Computed values

Al interstitial in a-HfAl2O5, Fermi level in the centre of the gap by r2SCAN+rVV10 on r2SCAN geometries (remark: not checked against measurements; a learned potential made the glass) -> thermodynamically stable charge state 3 e